CuZnGe (F-43m) by AM05 (remark: without LO-TO splitting) → highest-frequency Γ mode without LO–TO splitting 209 cm-1
KHBr₂ (I4/mcm) by DFT (r2SCAN) → a-axis lattice constant 7.362 Å, lattice parameter c 8.179 Å, mass density 2.995 g/cm³, mean nearest-neighbour distance 2.135 Å
InLu₂La (P4/mmm) by DFT (r2SCAN) → Debye temperature derived from elastic moduli 197.0 K
Mg2CdHgSe4 (Pm), +1.5% biaxial strain in the (100) plane, other dimensions held by DFT (r2SCAN) → strain energy E_s 2.967 meV/atom, ⟨σ_∥⟩ (tension positive) 1.065 GPa
InAg₃CaSr (Cm) by HSE12s → N(E) within ~0.4 eV of E_F 0.476 states/eV per atom, enthalpy of mixing ΔH_mix from the Cm end members Sr₂Ag₃In and Ca₂Ag₃In 5.392 meV/atom
CuAgAuPd (P4mm) by DFT (r2SCAN) → heat of formation -0.10 eV atom⁻¹
ZnNiRuZr (F4̄3m) by BEEF-vdW (remark: without LO-TO splitting) → highest-frequency Γ mode without LO–TO splitting 202 cm-1
ordered Sr₀.₂₅Ca₀.₇₅Ge (Cm), ε_[100] = -1%, uniaxial by DFT-PBEsol (remark: without LO-TO splitting) → highest-frequency Γ mode without LO–TO splitting 215 cm-1